First-principles data

When the LuFeNO (110) surface in P4/mmm (6.9 Å thick) is calculated with DFT-PBEsol, the electronic density of states near the Fermi level (within about 0.2 eV) is 0.709 states/eV per atom, the spin polarisation of the electronic states near the Fermi level is -80.86 % and the largest local spin magnetic moment μ_spin is 3.413 μB. When Zr substituting for Co in C15 NbCo2 in Fd-3m (25% Zr) is calculated with DFT (LDA), the electronic density of states near the Fermi level (within about 0.4 eV) is 1.282 states/eV per atom. We ran PET-OMat-S (machine-learned potential) on the (11-20) surface of CsFeGaF6 in P312 (8.1 Å film) and found that its E_surf is 0.35 J m-2. We ran DFT-PBEsol on ZrV5Ir2 in P-4m2 and found that its atomic volume is 14.2 Å³/atom. When the Cs2Ni3S4 (110) surface in Fmmm (5.0 Å thick) is calculated with DFT (r2SCAN), the largest local spin magnetic moment μ_spin is 0.809 μB. When the CdHgZnS3 (100) surface in P2_1 (18.1 Å thick) is calculated with DFT-PBEsol, the ionization energy is 5.81 eV. We ran hybrid DFT (HSE06) on a Ge_Si[0] center in SrZn2GeSi in I4mm (calculated in a cell of 25 atoms) and found that its electronic density of states near the Fermi level (within about 0.4 eV) is 0.160 states/eV per atom. When a Sn_W center in WRh3 in P6_3/mmc (x_Sn = 16.7%) is calculated with DFT-PBEsol, the electronic density of states near the Fermi level (within about 0.4 eV) is 0.692 states/eV per atom. We ran DFT (r2SCAN) on a Mg_In center in alpha′-Ag3In in Pm-3m (1/8 substitution) and found that its lattice constant a is 4.178 angstrom, its mean distance between the dopant and its 12 nearest neighbours is 2.933 angstrom and its ΔV/V (per-atom volumes) is -0.532 %. We ran DFT (LDA) on a H_i[0] center in ScCoZn in P31m (calculated in a cell of 27 atoms) and found that its electronic density of states near the Fermi level (within about 0.4 eV) is 0.738 states/eV per atom. We ran HSE06+D3 on a 2D slab of Zr2SSe3 in Pmn2_1 (2 layers thick) and found that its computed electronic band gap is 1.17 eV. When a (100) film of Fe2O3 (about 10 Å thick, with Al for the outermost Fe) is calculated with DFT-PBEsol, the vacuum work function is 4.43 eV.